First-principles data

Compound  Space group  Theory  Computed band gap [eV]
Cs2H4Mg  I4/mmm  GGA-PBEsol  2.9